Simulation summary

Calculations on a pair made of a Mg atom occupying a Zn lattice site and the O self-interstitial in monoclinic IGZO (InGaZnO4) (P2/m) (Ga and Zn ordered in rows, charge +1, spin 1/2, about Cs symmetry, nucleus: In with 6 O at 2.08 to 2.24 Å, 2.23 Å from the atom with the most spin, mean of 2 alike) with DFT-HSE06 (remark: the isotropic part lacks core polarization) yield a principal ¹¹⁵In hyperfine value (smallest in size) of -25.0 MHz, a principal ¹¹⁵In hyperfine value (middle in size) of -25.3 MHz and a principal ¹¹⁵In hyperfine value (largest in size) of -27.4 MHz. Calculations on a surface O atom (bonded to 3 Hf, and to Hf of the adsorbate; 1.3 Å below the adsorbate-free surface's top heavy atom) beside intact adsorbed HfF4 on hydroxylated (-111) surface of monoclinic HfO2 with 2.3 terminal and 2.3 bridging OH groups per nm² (surface coverage 0.76 nm⁻²) with r2SCAN ΔSCF on r2SCAN+rVV10 geometries (remark: its lab check passed, but had no case like this) yield a core-level O 1s binding energy (from the vacuum level of the adsorbate-free surface, calibrated to one measured line) of 535.28 eV, a core-level O 1s binding-energy shift (relative to the substrate's own line) of 0.08 eV, an initial-state part of the O 1s shift (relative to the substrate's own line) of -0.13 eV and a final-state (screening) part of the O 1s shift (relative to the substrate's own line) of 0.21 eV.